Calculated properties

r2SCAN run on LaPt3As (I4mm) finished: volume = 19 Å³ per atom